Computed values

Crystal, Space group, System, Theory, Result, lab value
Cu2SiO3, Cmc21, -, r2SCAN meta-GGA, ΔEf -1.62 eV per atom, -
Rh2LaNaO6, Pmn2_1, (010) slab, r2SCAN meta-GGA, vacuum work function 5.34 eV, -
ZnCa2Sb2, Pm, -, r2SCAN meta-GGA, ΔEf -0.96 eV per atom, -
h-MgO, P6_3/mmc, temperature: 300, Boltzmann equation in r2SCAN, "κl,avg (300 K, phonon BTE, r2SCAN) 81.66 W m⁻¹ K⁻¹; lattice thermal conductivity along the least conductive direction at 300 K (BTE, r2SCAN) 58.48 W m⁻¹ K⁻¹; max-to-min anisotropy ratio of the phonon thermal conductivity at 300 K from r²SCAN BTE calculations 2.19; average frequency-normalised phonon linewidth at 300 K (Boltzmann transport, r2SCAN) 0.70 %; wave-like tunneling fraction of the lattice thermal conductivity at 300 K from the Boltzmann transport equation with r2SCAN 0.00 %", MgO (Fm-3m): thermal conductivity = 34.3 W/(m K) (298 K)